monoclinic Sn2In8Au (C2/m)
functional: DFT (r2SCAN)
N(EF): 0.43 per eV per atom

Cu4Si (Imma)
functional: DFT (r2SCAN)
N(EF): 0.27 per eV per atom

tetragonal BiPdTi (I4/mmm)
functional: DFT (r2SCAN)
N(EF): 0.61 per eV per atom

tetragonal Ag2Sc2La (P4/mbm)
functional: DFT (r2SCAN)
N(EF): 0.65 per eV per atom